Relaxed structures from a DFT study of these cases:
- a Ga vacancy with added 2 H near the interface of Al2O3 on GaN(0001)
- a Ga vacancy near the interface of Al2O3 on GaN(0001)

They can include metastable forms and reference structures, such as a clean host or a free molecule. Learned potentials proposed many of the starting structures, and made any amorphous part.

A periodic cell (Al52Ga74H6N75O79, charge +1, net moment 2 μB), relaxed in HSE06:
286
Lattice="11.4785 0 0 -0.4415 11.47 0 -0.3313 -0.3754 23.6772" pbc="T T T"
N 7.857 5.506 0.044
N 0.79 10.094 0.036
N 8.74 2.464 0.115
N 2.524 4.018 0.072
N 10.95 4.793 0.129
N 6.535 0.182 0.229
N 0.334 1.697 0.192
N 4.741 6.275 0.165
N 6.957 8.563 0.151
N 3.898 9.373 0.185
N 1.679 7.073 0.258
N 10.04 7.841 0.301
N 9.151 10.895 0.286
Ga 5.157 1.492 0.67
Ga 2.155 2.208 0.695
Ga 7.354 3.746 0.674
Ga 4.307 4.481 0.749
Ga 2.541 10.638 0.739
Ga 8.296 0.74 0.849
Ga 10.473 3.017 0.771
Ga 1.222 5.253 0.799
Ga 9.573 6.011 0.805
Ga 6.549 6.759 0.768
Ga 3.476 7.582 0.819
Ga 0.338 8.366 0.836
Ga 5.663 9.839 0.819
Ga 10.964 11.348 0.793
Ga 8.678 9.091 0.886
N 5.185 1.459 2.659
N 2.112 2.221 2.666
N 10.501 2.987 2.72
N 7.395 3.743 2.673
N 4.306 4.506 2.711
N 1.228 5.279 2.742
N 6.527 6.801 2.728
N 2.54 10.639 2.704
N 10.954 11.391 2.737
N 8.286 0.709 2.774
N 9.611 6.029 2.755
N 3.436 7.576 2.756
N 0.353 8.345 2.772
N 8.721 9.104 2.808
N 5.647 9.871 2.756
Ga 3.431 0.957 3.33
Ga 0.355 1.717 3.349
Ga 5.639 3.232 3.327
Ga 6.506 0.201 3.359
Ga 8.727 2.5 3.365
Ga 2.549 3.992 3.356
Ga 10.943 4.763 3.38
Ga 7.838 5.513 3.353
Ga 4.762 6.287 3.355
Ga 1.673 7.058 3.39
Ga 10.057 7.817 3.384
Ga 6.952 8.582 3.396
Ga 3.87 9.372 3.36
Ga 0.795 10.129 3.393
Ga 9.177 10.901 3.383
N 6.519 0.2 5.31
N 3.425 0.963 5.291
N 0.351 1.719 5.309
N 8.743 2.489 5.324
N 5.642 3.245 5.29
N 2.542 4.003 5.317
N 10.948 4.765 5.334
N 7.848 5.534 5.306
N 4.761 6.306 5.313
N 1.668 7.059 5.345
N 10.064 7.824 5.341
N 6.965 8.603 5.339
N 3.872 9.372 5.312
N 0.786 10.126 5.343
N 9.182 10.902 5.329
Ga 8.289 0.701 5.948
Ga 5.189 1.468 5.935
Ga 7.407 3.756 5.94
Ga 4.313 4.518 5.925
Ga 9.612 6.031 5.947
Ga 6.534 6.812 5.943
Ga 3.439 7.586 5.943
Ga 8.741 9.115 5.947
Ga 5.637 9.888 5.946
Ga 2.559 10.654 5.942
Ga 11.385 -0.055 5.96
Ga 2.106 2.224 5.969
Ga 10.511 2.984 5.974
Ga 1.226 5.275 5.981
Ga 0.348 8.339 5.966
N -0.083 -0.057 7.914
N 8.299 0.69 7.906
N 5.181 1.472 7.883
N 2.099 2.23 7.938
N 10.524 2.981 7.942
N 7.415 3.761 7.89
N 4.308 4.534 7.875
N 9.615 6.027 7.9
N 6.551 6.834 7.894
N 3.434 7.597 7.9
N 0.354 8.338 7.949
N 8.764 9.121 7.9
N 5.638 9.901 7.898
N 2.557 10.661 7.888
N 1.219 5.284 7.959
Ga 6.517 0.224 8.534
Ga 8.739 2.476 8.52
Ga 5.637 3.256 8.486
Ga 7.85 5.542 8.547
Ga 4.779 6.32 8.482
Ga 1.687 7.07 8.548
Ga 10.058 7.808 8.505
Ga 6.984 8.639 8.502
Ga 3.87 9.391 8.522
Ga 0.801 10.134 8.505
Ga 3.43 0.962 8.565
Ga 0.351 1.696 8.619
Ga 2.566 4.008 8.559
Ga 10.917 4.773 8.588
Ga 9.2 10.902 8.559
N 5.633 3.277 10.41
N 4.801 6.341 10.411
N 9.812 7.686 10.433
N 6.991 8.695 10.441
N 0.889 10.352 10.432
N 6.498 0.271 10.485
N 3.414 0.98 10.526
N 8.739 2.477 10.457
N 2.59 4.024 10.536
N 7.815 5.537 10.516
N 1.758 7.021 10.542
N 3.865 9.409 10.474
N 9.231 10.905 10.521
N 0.347 1.668 10.624
N 10.894 4.766 10.58
H 1.068 7.686 10.887
Ga 7.383 3.724 11.045
Ga 5.17 1.549 11.148
Ga 10.464 2.942 11.132
Ga 4.389 4.574 11.061
Ga 1.218 5.244 11.118
Ga 6.536 6.892 11.066
Ga 3.543 7.622 11.084
Ga 8.758 9.16 11.115
Ga 5.647 9.953 11.051
Ga 8.283 0.703 11.15
Ga 2.124 2.248 11.209
Ga 2.614 10.678 11.22
Ga -0.089 -0.154 11.32
Ga 9.529 5.967 11.312
H 8.345 0.64 12.69
O 6.653 7.425 12.826
O 4.825 1.902 12.923
O 7.301 3.349 12.864
O 4.819 4.76 12.905
O 1.067 5.062 12.944
O 3.948 7.538 12.876
O 9.177 8.946 12.92
O 5.373 10.017 12.874
O 1.813 2.454 13.058
O 10.349 2.962 13.06
O 9.043 6.123 13.146
O -0.187 10.692 13.08
O 2.581 10.842 13.104
O 0.406 7.83 13.62
H 1.219 8.348 13.553
Al 5.594 3.272 13.744
Al 8.206 7.689 13.681
Al 0.442 3.561 13.793
Al 5.362 8.407 13.809
Al 8.689 2.873 13.877
Al 4.149 6.084 13.876
Al 4.197 10.887 13.929
Al 10.587 9.272 14.115
Al 1.584 -0.222 14.321
Al 0.883 6.223 14.325
Al 2.794 2.451 14.561
O 8.606 1.308 14.747
O 2.624 6.111 14.748
O 11.061 5.03 14.805
Al 9.289 5.686 14.928
O 7.011 8.646 14.853
O 5.482 0.473 15.037
O 4.12 3.565 15.008
O 5.17 6.888 15.031
O 4.275 9.416 14.969
O 0.352 0.867 15.118
O 9.605 7.591 15.111
O 2.976 0.8 15.241
O 6.61 2.958 15.237
O 8.885 3.982 15.187
O 9.459 10.265 15.243
O 0.745 9.777 15.287
Al 10.106 0.538 15.379
O 1.326 3.185 15.38
Al 6.982 1.168 15.604
O 7.544 5.934 15.743
Al 7.972 9.658 15.962
Al 6.536 7.343 16.138
Al 7.423 4.195 16.316
O 0.801 6.424 16.369
Al 4.455 0.849 16.518
Al 2.531 6.487 16.467
Al 0.605 1.977 16.648
Al -0.159 4.98 16.587
O 7.24 11.1 16.561
Al 4.334 3.937 16.74
Al 4.074 9.162 16.661
O 10.298 1.47 16.846
O 2.574 8.213 16.838
Al 1.007 9.177 16.901
O 9.8 5.813 16.991
Al 9.613 7.588 17.011
O 7.982 8.293 17.096
O 6.119 1.428 17.221
O 3.79 2.365 17.326
O 5.322 8.047 17.347
O 5.901 4.498 17.391
O 3.219 5.201 17.433
O 10.822 8.824 17.436
O 3.946 10.749 17.457
O 0.017 3.553 17.55
O 8.502 3.822 17.786
Al 7.122 0.359 18.087
O 1.461 1.355 18.099
Al 9.527 2.445 18.06
O 1.558 9.864 18.494
Al 9.06 5.349 18.712
O 8.474 1.168 18.771
Al 3.345 2.34 19.04
O 9.682 7.22 19.009
Al 5.061 7.68 19.071
Al 10.261 9.278 19.112
Al 1.511 -0.015 19.215
Al 5.885 4.648 19.221
O 5.883 10.776 19.247
O 1.615 6.639 19.346
O 8.671 10.105 19.346
O -0.647 10.996 19.304
Al 0.299 3.456 19.412
O 2.133 3.665 19.379
Al 2.908 5.322 19.37
O 4.63 6.015 19.42
O 3.725 8.801 19.412
Al 4.062 10.644 19.362
O 10.546 2.184 19.516
O 10.695 4.954 19.479
O 3.379 0.609 19.604
Al 1.921 8.441 19.645
Al 9.848 0.479 19.686
O 4.822 3.278 19.699
O 7.53 5.208 19.714
Al -0.232 6.666 19.844
O 6.486 8.094 19.941
Al 7.102 9.684 19.87
O 0.101 8.494 20.089
O 1.567 -0.283 21.137
O 0.524 3.623 21.321
O 3.017 5.168 21.291
O 3.951 10.615 21.315
O 9.309 0.622 21.415
O 6.731 2.098 21.358
O 3.396 2.294 21.538
O 5.794 4.787 21.535
O 2.026 8.63 21.462
Al 5.245 2.95 21.585
O 8.954 3.861 21.591
O 10.771 6.323 21.575
O 7.235 9.758 21.635
Al 3.15 0.459 21.677
Al 7.596 5.135 21.664
O 8.012 6.925 21.732
O 4.819 7.65 21.741
O 10.018 9.262 21.746
Al 0.465 9.59 21.767
Al 8.344 2.135 21.907
Al 2.228 3.656 21.858
Al 10.596 4.521 21.926
Al 6.622 8.071 21.894
Al 4.463 5.907 21.981
Al 3.647 9.002 22.01
Al 8.755 10.475 22.148
Al 9.615 7.532 22.157
H 6.243 -0.222 22.888
H -0.022 1.303 22.85
H 1.344 6.727 22.917
N 3.088 0.523 23.647
N 5.255 2.876 23.653

A periodic cell (Al52Ga74H6N75O79, net moment 1 μB), relaxed in HSE06:
286
Lattice="11.4785 0 0 -0.4415 11.47 0 -0.3313 -0.3754 23.6772" pbc="T T T"
N 7.861 5.502 0.045
N 0.792 10.094 0.039
N 8.741 2.462 0.113
N 2.525 4.01 0.084
N 10.954 4.792 0.122
N 6.538 0.179 0.231
N 0.336 1.695 0.193
N 4.747 6.271 0.165
N 6.962 8.559 0.152
N 3.904 9.371 0.185
N 1.683 7.07 0.255
N 10.045 7.837 0.291
N 9.153 10.892 0.281
Ga 5.159 1.489 0.671
Ga 2.158 2.2 0.699
Ga 7.355 3.743 0.67
Ga 4.31 4.478 0.749
Ga 2.543 10.633 0.738
Ga 8.3 0.737 0.845
Ga 10.475 3.018 0.765
Ga 1.223 5.251 0.797
Ga 9.577 6.01 0.798
Ga 6.553 6.756 0.766
Ga 3.482 7.579 0.812
Ga 0.341 8.365 0.83
Ga 5.668 9.836 0.819
Ga 10.964 11.345 0.791
Ga 8.684 9.087 0.878
N 5.187 1.457 2.662
N 2.114 2.218 2.67
N 10.502 2.989 2.718
N 7.397 3.743 2.673
N 4.308 4.505 2.712
N 1.229 5.279 2.742
N 6.53 6.801 2.728
N 2.542 10.637 2.705
N 10.954 11.39 2.736
N 8.288 0.707 2.773
N 9.614 6.03 2.751
N 3.438 7.576 2.752
N 0.355 8.345 2.768
N 8.724 9.103 2.803
N 5.651 9.87 2.756
Ga 3.434 0.954 3.332
Ga 0.355 1.716 3.349
Ga 5.641 3.231 3.327
Ga 6.509 0.2 3.361
Ga 8.728 2.5 3.364
Ga 2.55 3.992 3.356
Ga 10.944 4.765 3.381
Ga 7.841 5.513 3.352
Ga 4.764 6.287 3.353
Ga 1.675 7.059 3.388
Ga 10.059 7.817 3.383
Ga 6.956 8.582 3.397
Ga 3.873 9.371 3.359
Ga 0.797 10.129 3.393
Ga 9.178 10.899 3.385
N 6.52 0.202 5.312
N 3.428 0.964 5.291
N 0.351 1.721 5.306
N 8.744 2.49 5.322
N 5.646 3.246 5.29
N 2.543 4.005 5.316
N 10.947 4.77 5.336
N 7.852 5.536 5.306
N 4.763 6.308 5.308
N 1.668 7.063 5.342
N 10.065 7.828 5.338
N 6.968 8.606 5.34
N 3.874 9.374 5.31
N 0.787 10.13 5.342
N 9.182 10.902 5.332
Ga 5.19 1.47 5.941
Ga 7.409 3.758 5.943
Ga 4.317 4.519 5.923
Ga 6.535 6.813 5.944
Ga 3.441 7.588 5.943
Ga 2.561 10.655 5.945
Ga 11.385 -0.051 5.963
Ga 8.29 0.703 5.954
Ga 2.107 2.224 5.968
Ga 10.511 2.987 5.974
Ga 1.228 5.278 5.982
Ga 9.613 6.041 5.956
Ga 0.347 8.342 5.971
Ga 8.744 9.115 5.96
Ga 5.638 9.89 5.95
N -0.086 -0.049 7.915
N 8.296 0.696 7.909
N 5.181 1.479 7.888
N 2.099 2.229 7.933
N 10.522 2.986 7.937
N 7.418 3.766 7.892
N 4.313 4.537 7.869
N 9.613 6.047 7.907
N 6.548 6.836 7.889
N 3.436 7.6 7.895
N 0.352 8.346 7.945
N 8.765 9.12 7.91
N 5.635 9.905 7.899
N 2.559 10.664 7.888
N 1.221 5.289 7.956
Ga 6.515 0.227 8.545
Ga 8.741 2.482 8.531
Ga 5.64 3.263 8.497
Ga 2.573 4.007 8.55
Ga 4.779 6.322 8.487
Ga 1.687 7.083 8.546
Ga 10.06 7.818 8.55
Ga 6.979 8.64 8.506
Ga 3.868 9.391 8.531
Ga 0.801 10.14 8.505
Ga 3.43 0.966 8.576
Ga 0.351 1.705 8.626
Ga 10.91 4.78 8.581
Ga 7.849 5.549 8.553
Ga 9.197 10.906 8.567
N 5.639 3.287 10.419
N 4.805 6.339 10.409
N 6.979 8.69 10.437
N 0.885 10.365 10.426
N 6.492 0.272 10.494
N 3.415 0.98 10.533
N 8.744 2.487 10.466
N 2.601 4.014 10.514
N 7.822 5.548 10.512
N 1.784 7.012 10.527
N 9.949 7.752 10.496
N 3.857 9.403 10.479
N 9.221 10.909 10.519
N 0.347 1.688 10.626
N 10.881 4.784 10.557
H 10.815 8.045 10.943
Ga 1.218 5.231 11.05
H 1.141 7.671 10.959
Ga 10.47 2.968 11.148
Ga 7.392 3.743 11.054
Ga 4.386 4.58 11.079
Ga 6.534 6.887 11.076
Ga 3.55 7.614 11.104
Ga 8.731 9.155 11.114
Ga 5.641 9.947 11.056
Ga 8.283 0.709 11.156
Ga 5.169 1.56 11.162
Ga 2.129 2.253 11.225
Ga 2.607 10.672 11.234
Ga -0.096 -0.136 11.318
Ga 9.524 6.012 11.309
H 8.335 0.658 12.694
O 6.636 7.403 12.833
O 4.83 1.958 12.925
O 7.319 3.388 12.875
O 4.764 4.783 12.923
O 1.082 5.054 12.867
O 3.914 7.501 12.896
O 9.106 8.971 12.913
O 5.361 9.976 12.873
O 1.835 2.495 13.068
O 10.378 3.021 13.075
O 9.027 6.109 13.141
O -0.188 10.742 13.061
O 2.6 10.88 13.101
O 0.194 7.841 13.448
Al 8.196 7.683 13.692
Al 5.604 3.316 13.751
Al 0.477 3.619 13.821
Al 5.338 8.358 13.818
Al 8.712 2.897 13.891
Al 4.028 6.067 13.94
Al 4.201 10.849 13.936
Al 0.82 6.379 14.023
Al 10.667 9.218 14.002
Al 1.156 11.22 14.32
Al 2.81 2.455 14.573
O 8.644 1.315 14.739
O -0.321 5.178 14.847
O 2.447 6.16 14.795
Al 9.301 5.711 14.939
O 6.975 8.615 14.865
O 5.506 0.46 15.006
O 4.121 3.611 15.017
O 4.268 9.394 14.973
O 0.377 0.861 15.114
O 5.109 6.857 15.052
O 9.506 7.561 15.144
O 3.001 0.806 15.249
O 6.643 2.956 15.229
O 8.953 3.991 15.206
O 9.482 10.221 15.194
O 0.766 9.775 15.293
Al 10.132 0.485 15.361
O 1.335 3.182 15.4
Al 7.011 1.149 15.578
O 7.495 5.896 15.721
Al 8.001 9.615 15.934
Al 6.509 7.314 16.14
Al 7.447 4.184 16.325
Al 4.481 0.833 16.498
Al 2.407 6.462 16.537
O 7.277 11.078 16.53
Al 0.603 1.952 16.636
Al -0.184 5.003 16.638
Al 4.051 9.131 16.658
Al 4.348 3.952 16.751
O 10.321 1.374 16.862
O 0.748 6.396 16.933
O 2.554 8.199 16.852
Al 0.983 9.155 16.897
O 9.721 5.789 16.992
Al 9.592 7.575 17.032
O 7.955 8.282 17.119
O 6.143 1.399 17.195
O 3.819 2.36 17.303
O 5.918 4.479 17.409
O 3.248 5.207 17.448
O 5.305 8.03 17.355
O 10.779 8.854 17.427
O 3.953 10.735 17.449
O -0.077 3.499 17.534
O 8.5 3.781 17.799
Al 9.579 2.432 18.032
Al 7.158 0.335 18.056
O 1.492 1.379 18.117
O 1.554 9.857 18.496
Al 9.058 5.324 18.71
O 8.491 1.16 18.757
Al 3.302 2.319 18.988
O 9.694 7.203 19.013
Al 5.06 7.67 19.073
Al 10.271 9.281 19.106
Al 1.519 -0.022 19.216
Al 5.886 4.629 19.226
O 5.901 10.77 19.229
Al 4.078 10.644 19.346
O -0.638 10.998 19.313
Al 0.297 3.441 19.406
O 2.12 3.664 19.359
Al 2.922 5.309 19.384
O 3.736 8.805 19.432
O 8.682 10.1 19.37
O 10.554 2.167 19.53
O 10.7 4.935 19.482
O 4.645 6.006 19.452
O 1.671 6.635 19.476
O 3.387 0.601 19.603
Al 9.85 0.475 19.683
O 4.795 3.27 19.697
O 7.534 5.192 19.721
Al 1.931 8.439 19.657
Al -0.2 6.652 19.814
O 6.485 8.085 19.948
Al 7.107 9.672 19.861
O 0.106 8.491 20.084
O 1.571 -0.277 21.143
O 0.532 3.608 21.327
O 3.041 5.125 21.31
O 3.97 10.621 21.32
O 9.306 0.619 21.416
O 6.726 2.094 21.362
O 5.804 4.771 21.541
O 2.029 8.655 21.475
O 3.397 2.279 21.561
Al 5.233 2.941 21.57
O 8.959 3.854 21.594
O 10.781 6.316 21.562
O 7.234 9.751 21.633
Al 3.159 0.453 21.673
Al 7.601 5.128 21.657
O 8.017 6.918 21.734
O 4.822 7.644 21.753
O 10.026 9.259 21.751
Al 0.467 9.594 21.763
Al 8.343 2.13 21.901
Al 2.231 3.636 21.872
Al 10.604 4.519 21.909
Al 6.625 8.065 21.889
Al 4.474 5.896 21.974
Al 3.656 9.006 22.004
Al 9.627 7.523 22.14
Al 8.756 10.468 22.138
H 6.242 -0.225 22.889
H -0.017 1.301 22.851
H 1.345 6.722 22.914
N 3.091 0.516 23.654
N 5.257 2.872 23.658

A periodic cell (Al52Ga74H6N75O79, charge -1), relaxed in HSE06:
286
Lattice="11.4785 0 0 -0.4415 11.47 0 -0.3313 -0.3754 23.6772" pbc="T T T"
N 7.864 5.502 0.042
N 0.793 10.096 0.034
N 8.745 2.461 0.111
N 2.528 4.009 0.084
N 10.957 4.792 0.114
N 6.965 8.56 0.148
N 6.542 0.18 0.229
N 0.339 1.694 0.19
N 4.75 6.271 0.159
N 1.687 7.071 0.249
N 3.907 9.373 0.182
N 10.048 7.837 0.286
N 9.154 10.892 0.277
Ga 5.161 1.489 0.674
Ga 2.161 2.2 0.702
Ga 7.359 3.743 0.671
Ga 4.313 4.479 0.749
Ga 2.546 10.633 0.738
Ga 8.303 0.737 0.847
Ga 10.479 3.018 0.764
Ga 1.225 5.252 0.795
Ga 9.582 6.009 0.796
Ga 6.556 6.757 0.766
Ga 3.486 7.58 0.81
Ga 0.344 8.365 0.828
Ga 5.671 9.836 0.819
Ga 10.966 11.345 0.791
Ga 8.688 9.087 0.879
N 5.191 1.458 2.661
N 2.118 2.218 2.669
N 10.507 2.988 2.714
N 7.4 3.743 2.67
N 4.312 4.506 2.708
N 1.232 5.279 2.735
N 9.617 6.03 2.745
N 6.534 6.802 2.724
N 3.443 7.578 2.745
N 2.546 10.639 2.701
N 10.958 11.391 2.733
N 8.293 0.707 2.772
N 0.359 8.347 2.761
N 8.728 9.104 2.8
N 5.655 9.871 2.754
Ga 3.437 0.954 3.339
Ga 5.644 3.233 3.332
Ga 6.513 0.201 3.366
Ga 0.359 1.716 3.354
Ga 8.733 2.501 3.367
Ga 2.554 3.994 3.358
Ga 10.948 4.765 3.381
Ga 7.845 5.515 3.354
Ga 4.767 6.289 3.356
Ga 1.679 7.06 3.388
Ga 10.064 7.817 3.385
Ga 6.96 8.583 3.4
Ga 3.876 9.372 3.363
Ga 0.801 10.129 3.396
Ga 9.184 10.899 3.391
N 6.526 0.203 5.312
N 3.433 0.966 5.293
N 0.357 1.72 5.308
N 8.748 2.491 5.321
N 5.648 3.249 5.29
N 2.547 4.008 5.311
N 10.95 4.769 5.328
N 7.853 5.537 5.302
N 4.766 6.311 5.303
N 1.673 7.064 5.328
N 10.07 7.827 5.331
N 6.973 8.607 5.339
N 3.878 9.379 5.307
N 0.794 10.131 5.337
N 9.191 10.903 5.335
Ga 5.195 1.473 5.948
Ga 7.413 3.76 5.949
Ga 4.318 4.526 5.932
Ga -0.081 -0.055 5.978
Ga 8.297 0.703 5.96
Ga 2.113 2.23 5.976
Ga 10.518 2.988 5.979
Ga 1.231 5.285 5.989
Ga 9.617 6.04 5.957
Ga 6.535 6.815 5.951
Ga 3.44 7.591 5.951
Ga 0.356 8.341 5.981
Ga 8.752 9.113 5.964
Ga 5.641 9.889 5.958
Ga 2.563 10.656 5.959
N -0.067 -0.053 7.927
N 8.306 0.695 7.91
N 5.19 1.483 7.89
N 2.107 2.238 7.933
N 10.527 2.982 7.936
N 7.422 3.766 7.892
N 4.314 4.545 7.872
N 1.219 5.289 7.938
N 9.614 6.04 7.899
N 6.55 6.838 7.889
N 3.44 7.611 7.882
N 0.357 8.349 7.927
N 8.773 9.118 7.908
N 5.645 9.908 7.901
N 2.563 10.671 7.897
Ga 8.747 2.483 8.536
Ga 5.64 3.272 8.503
Ga 4.769 6.338 8.503
Ga 10.079 7.81 8.543
Ga 6.989 8.64 8.512
Ga 3.872 9.389 8.542
Ga 0.815 10.129 8.545
Ga 6.522 0.228 8.551
Ga 3.435 0.974 8.582
Ga 0.362 1.707 8.629
Ga 2.566 4.025 8.566
Ga 10.922 4.782 8.585
Ga 7.851 5.553 8.557
Ga 1.692 7.086 8.621
Ga 9.211 10.903 8.569
N 5.64 3.297 10.422
N 4.804 6.362 10.418
N 7.01 8.693 10.441
N 6.505 0.272 10.497
N 3.422 0.995 10.534
N 8.752 2.486 10.47
N 2.594 4.021 10.523
N 7.817 5.549 10.512
N 1.732 7.061 10.511
N 9.975 7.732 10.487
N 3.87 9.412 10.482
N 0.879 10.195 10.486
N 9.244 10.908 10.517
N 0.362 1.677 10.627
N 10.887 4.775 10.554
H 0.786 9.233 10.818
H 10.913 7.897 10.856
Ga 1.23 5.339 11.032
Ga 5.649 9.937 11.05
Ga 10.489 2.969 11.14
Ga 7.395 3.744 11.053
Ga 4.376 4.603 11.068
Ga 6.524 6.896 11.075
Ga 3.436 7.609 11.09
Ga 8.78 9.143 11.106
Ga 8.3 0.701 11.154
Ga 5.174 1.565 11.158
Ga 2.135 2.276 11.225
Ga 2.606 10.69 11.208
Ga -0.049 -0.153 11.29
Ga 9.529 5.999 11.291
H 8.353 0.661 12.694
O 6.645 7.405 12.836
O 4.857 1.951 12.928
O 7.324 3.399 12.88
O 4.758 4.783 12.925
O 1.066 5.072 12.859
O 3.917 7.505 12.883
O 9.117 8.985 12.919
O 5.381 9.98 12.872
O 1.836 2.51 13.079
O 10.38 3.026 13.075
O 9.033 6.115 13.134
O -0.183 10.776 13.07
O 2.608 10.912 13.096
O 0.187 7.881 13.569
Al 5.605 3.324 13.744
Al 8.205 7.69 13.685
Al 0.475 3.638 13.809
Al 5.332 8.355 13.798
Al 8.721 2.9 13.883
Al 4.019 6.078 13.925
Al 4.212 10.848 13.914
Al 0.819 6.391 14.014
Al 10.666 9.271 13.994
Al 1.609 -0.207 14.316
Al 2.796 2.487 14.588
O 8.639 1.324 14.745
O -0.332 5.195 14.85
O 2.442 6.16 14.799
Al 9.292 5.711 14.927
O 6.97 8.619 14.868
O 5.495 0.454 15.01
O 4.119 3.621 15.024
O 5.103 6.859 15.048
O 4.26 9.395 14.96
O 0.364 0.901 15.101
O 6.63 2.958 15.235
O 8.949 3.991 15.207
O 9.457 7.547 15.16
O 9.486 10.227 15.202
O 2.984 0.845 15.267
O 0.794 9.854 15.33
Al 10.13 0.495 15.357
O 1.321 3.215 15.413
Al 7 1.153 15.573
O 7.481 5.887 15.739
Al 8 9.613 15.932
Al 6.501 7.315 16.129
Al 7.445 4.179 16.329
Al 4.468 0.837 16.492
Al 2.4 6.453 16.539
O 7.274 11.079 16.524
Al 0.597 1.955 16.633
Al -0.19 4.987 16.63
Al 4.04 9.127 16.64
Al 4.354 3.956 16.754
O 10.32 1.352 16.876
O 2.542 8.195 16.854
Al 0.989 9.18 16.9
O 9.721 5.785 17.008
O 0.76 6.348 16.985
Al 9.58 7.57 17.027
O 7.95 8.295 17.134
O 6.135 1.395 17.195
O 3.82 2.366 17.312
O 5.296 8.031 17.349
O 5.92 4.471 17.423
O 10.788 8.838 17.423
O 3.943 10.731 17.441
O -0.104 3.486 17.54
O 3.261 5.213 17.457
O 8.497 3.772 17.804
Al 7.155 0.333 18.049
Al 9.582 2.427 18.033
O 1.484 1.384 18.121
O 1.56 9.862 18.507
Al 9.06 5.317 18.71
O 8.486 1.156 18.76
Al 3.305 2.323 18.993
O 9.696 7.208 19.024
Al 5.058 7.669 19.065
Al 10.269 9.267 19.101
Al 1.515 -0.018 19.218
Al 5.888 4.628 19.234
O 5.898 10.764 19.22
Al 4.073 10.641 19.334
O -0.638 10.989 19.311
Al 0.295 3.432 19.406
O 2.118 3.666 19.356
Al 2.924 5.31 19.381
O 3.736 8.802 19.436
O 8.684 10.095 19.369
O 10.552 2.159 19.538
O 10.697 4.928 19.498
O 4.648 6.007 19.463
O 1.678 6.636 19.494
O 3.386 0.602 19.602
Al 9.848 0.466 19.679
O 4.797 3.269 19.706
O 7.537 5.191 19.725
Al 1.933 8.439 19.659
Al -0.195 6.649 19.81
O 6.483 8.081 19.944
Al 7.106 9.667 19.852
O 0.109 8.49 20.085
O 1.568 -0.271 21.144
O 0.536 3.6 21.327
O 3.044 5.12 21.311
O 3.971 10.623 21.316
O 9.305 0.614 21.414
O 6.728 2.091 21.363
O 5.809 4.77 21.541
O 2.031 8.661 21.477
O 3.397 2.277 21.56
Al 5.236 2.94 21.574
O 8.96 3.851 21.594
O 10.787 6.317 21.562
O 7.233 9.75 21.625
Al 3.16 0.452 21.673
Al 7.605 5.127 21.659
O 8.019 6.919 21.732
O 10.025 9.259 21.749
O 4.824 7.645 21.753
Al 0.467 9.596 21.761
Al 8.346 2.128 21.899
Al 2.233 3.634 21.874
Al 10.607 4.519 21.899
Al 6.627 8.065 21.887
Al 4.477 5.896 21.969
Al 3.66 9.009 22.002
Al 9.63 7.522 22.136
Al 8.754 10.465 22.136
H -0.011 1.301 22.848
H 6.245 -0.222 22.888
H 1.348 6.723 22.908
N 3.094 0.516 23.652
N 5.259 2.871 23.656
